{"compound": "amorphous InGaZnO4", "system": "O atom (bonded to 1 In and 2 Ga; 3.24 Å from the defect) at an O vacancy (charge +2; the missing O was bonded to 2 Ga and 1 Zn; nearest metals Zn at 1.9 Å, Ga at 2.1 Å, Ga at 2.7 Å, In at 3.6 Å and Ga at 3.8 Å)", "method": "LAK on r2SCAN geometries", "remark": "such values missed their lab check; a learned potential made the glass; includes a lasting rearrangement of the glass", "quadrupole coupling C_Q of ¹⁷O [MHz]": 5.90}
{"compound": "Si(100)-(2×1) with the dangling bond of every dimer atom saturated by one F", "method": "r2SCAN on r2SCAN+rVV10 geometries", "electronic dielectric constant (in the middle of a thin slab, along its normal)": 11.3}
{"compound": "alpha-alumina", "system": "Ru in an interstitial position, charge -2, atom: O with 4 Al at 1.80 to 2.33 Å, 1 Ru at 2.03 Å and 2 O at 2.20 to 2.28 Å, part of the defect", "method": "HSE06 ΔSCF on r2SCAN geometries", "remark": "such values missed their lab check", "core-level O 1s binding-energy shift (relative to the perfect crystal) [eV]": -2.42}
{"compound": "CHCHCHCHCCC* → CCHCHCHCCC* + H* on Mo(110)", "method": "harmonic transition-state theory on optB88-vdW//rev-vdW-DF2", "remark": "the same calculation in rev-vdW-DF2 missed its lab check on barriers", "log10 of the forward rate constant in s⁻¹ (200 °C)": 9.5, "log10 of the forward rate constant in s⁻¹ (300 °C)": 10.2, "log10 of the forward rate constant in s⁻¹ (400 °C)": 10.7, "log10 of the backward rate constant in s⁻¹ (300 °C, per site at unit coverages)": 5.4}
{"compound": "rearranged form of bare monoclinic HfO2(001), after adsorbing 2.8 HBr per nm²", "system": "removal of one surface atom as H2O(g), 1.05 nm² cell", "method": "rev-vdW-DF2//r2SCAN+rVV10", "remark": "not checked against measurements; an upper bound", "removal energy (at the easiest site found, with any ligands taken from the surface) [eV]": 1.70}
{"compound": "a-SiO2 with a surface OH coverage of 4.1 per nm²", "system": "reaction O-H* + Hf(OtBu)4 → O-Hf(OtBu)3* + tBuOH (Hf(OtBu)4 = tetrakis(tert-butoxo)hafnium) at a full inhibitor layer of (dimethylamino)trimethylsilane (bound by SiMe3(NMe2) + H* → SiC3H9* + C2H7N; 2.8 per nm²), 1.45 nm² supercell", "method": "HSE06-D3(BJ)//r2SCAN+rVV10", "remark": "not checked against measurements; one patch of a glass that a learned potential made; the slab has a lower form", "reaction energy (from the separated reactants to the separated products) [eV]": 1.01}
{"compound": "cyclo[CCCH2CH2CCCHCH]* on Ru(0001)", "method": "rev-vdW-DF2", "net Bader charge on the adsorbate [e]": -0.95, "work function change on adsorption (one adsorbate per 1.02 nm²) [eV]": -0.93, "highest harmonic wavenumber of the adsorbate [cm-1]": 3069}